At the DD-PBE0 on HSE06 geometries level, a chlorine–vacancy defect pair (ClO–VO) in monoclinic O2Zr (charge 0, spin 1/2, on the O site with 3 Zr at a mean 2.09 Å and the O site with 3 Zr at a mean 2.09 Å, about C1 symmetry, nucleus: Zr with 5 O at 2.11 to 2.34 Å and 1 Cl at 2.42 Å, with the most spin) (remark: not checked against measurements) shows a quadrupole coupling eQVzz/h of ⁹¹Zr of -39.7 MHz. According to PBEsol on HSE06 geometries, a scandium–silicon defect pair (ScHf–SiHf) in ordered Hf0.5Zr0.5O2 (space group Pc, #7) (polar orthorhombic phase, Hf and Zr in alternate (001) planes, charge 0, spin 1/2, about C1 symmetry, nucleus: Zr with 7 O at 2.01 to 2.50 Å, 2.5 Å from the atom with the most spin) (remark: a lower, rearranged state exists) has a quadrupole coupling eQVzz/h of ⁹¹Zr of -59.9 MHz and a net spin on the atom (in its Voronoi cell) of -0.003 electrons. At the r2SCAN on HSE06 geometries level, La on Zr's site next to interstitial H in ZrSiO4 (space group I41/amd) (charge -1, spin 1/2, about C1 symmetry, nucleus: Zr with 8 O at 2.15 to 2.36 Å, with the most spin) (remark: not checked against measurements; this charge is never the stable one) shows a quadrupole coupling eQVzz/h of ⁹¹Zr of -42.7 MHz. At the PBEsol on HSE06 geometries level, a nitrogen–zirconium defect pair (NO–ZrHf) in ferroelectric orthorhombic HfO2 (charge 0, spin 1/2, on the O site with 3 Hf at a mean 2.10 Å, about C1 symmetry, nucleus: Zr with 6 O at 2.04 to 2.24 Å and 1 N at 2.19 Å, part of the defect, 2.19 Å from the atom with the most spin) (remark: the electron may be partly the host's own; the sign means little, as η is near 1) shows a quadrupole coupling eQVzz/h of ⁹¹Zr of -28.4 MHz.